Computed values

## O-site vacancy in amorphous quaternary In–Ga–Zn–O, In:Ga:Zn = 4:2:3, 168-atom sample no. 2, Fermi level at the conduction band minimum, against ½O2
HSE06 (relaxed in HSE06) results
remark: a learned potential made the glass; not checked against measurements
ΔEf(min) + ΔEm(long-range) for charge state +2: 3.12 eV

## otherwise H-terminated Si(001)-(2×1), reaction Si3H8(g) → SiH(SiH3)2* + H* (dissociative adsorption; SiH(SiH3)2 goes to the Ge atom and H to the Si atom) at the two atoms of one dimer (bare Si and bare Ge), 2.36 nm² cell
ωB97M-V//r2SCAN+rVV10 results
remark: r2SCAN+rVV10 missed its lab check on barriers
energy barrier measured from the adsorbed state: 0.48 eV
ETS relative to separated reactants: -0.28 eV
reverse activation energy: 2.33 eV
overall energy barrier (largest rise from any state to a later one): 0.48 eV

## ordered Sc₀.₁₂₅Al₀.₈₇₅N (space group Cm), Cr_Sc center, an ordered alloy
r2SCAN with HSE06 band edges results
remark: less sure for a partly filled d or f shell; the host's gap may be too narrow; this method missed its lab check
(2+/+) thermodynamic transition level above the valence band edge: 0.90 eV
(2+/+) thermodynamic transition level below the conduction band edge: 4.45 eV
(+/0) thermodynamic transition level above the valence band edge: 3.17 eV
donor ionization energy (+/0): 2.18 eV
acceptor ionization energy (0/-): 4.13 eV
(0/-) thermodynamic transition level below the conduction band edge: 1.22 eV

## reaction 3 Rh(acac)3(g) + 8 SiH3Cl(g) → Rh3Si4(s) + 9 CH3CCH(g) + 4 SiCl2(g) + 63/8 CH2CO(g) + 9/4 CO2(g) + 12 H2(g) + 45/8 H2O(g), acac: acetylacetonate
rev-vdW-DF2 results
remark: this method missed its lab check, putting depositions too far uphill
reaction energy (electronic): 27.84 eV
free energy of reaction, ΔGr, at 200 °C and a partial pressure of 1 bar for each gas: 3.11 eV
free energy of reaction, ΔGr, at 300 °C and a partial pressure of 1 bar for each gas: -1.48 eV
free energy of reaction, ΔGr, at 400 °C and a partial pressure of 1 bar for each gas: -6.05 eV

## antipolar orthorhombic Pbca ZrO₂ with a silicon cation fraction of 6.25%, clamped to the polar phase's (001) plane at +3% biaxial strain, in its own lowest orientation, one quasi-random Zr30Si2O64 cell
DFT-r2SCAN results
remark: not checked against measurements
shortest lattice parameter of the pseudocubic cell: 4.909 Å
intermediate pseudocubic lattice constant: 5.211 Å
max(apc, bpc, cpc): 5.488 Å

## clean Co(0001), Cl atom (in Cl2Si; bonded to Si) of reacted Si2Cl6 (split into Cl3Si2 (on Co) and 3 × Cl (on Co)), coverage 1.19 per nm²
r2SCAN+rVV10 results
remark: other products may be lower
d(Cl–Si): 2.06 Å
vertical distance above the highest heavy atom of the adsorbate-free surface: 3.7 Å

## clean W(110), reaction HfCp2Me2 → Hf(C5H5)2Me* + Me* (HfCp2Me2 = bis(cyclopentadienyl)dimethylhafnium) at a full inhibitor layer of acetic acid (bound by AcOH → C2H3O2* + ½ H2; 7.4 per nm²), 1.48 nm² cell, gas at 10 Pa
transition-state theory on optB88-vdW//r2SCAN+rVV10 results
remark: not checked against measurements; from a constrained structure, not a true saddle; the final products' energy is unknown; with estimated vibrations
log10 of the net turnover frequency in s⁻¹ at 150 °C, neglecting competing reactions: -79.5
log10 of the net turnover frequency in s⁻¹ at 250 °C, neglecting competing reactions: -65.1
log10 of the net turnover frequency in s⁻¹ at 350 °C, neglecting competing reactions: -55.2

## product complex (PC) for InCl₃ + HI → InCl₂I + HCl (protolysis, gas phase), singlet
ωB97X-D3(BJ) results
molar entropy at 298 K and 1 bar referenced to the isolated reactants: -110.4 J/(mol K)
overall charge on the first reactant's atoms by Hirshfeld (stockholder) partitioning: -0.02 e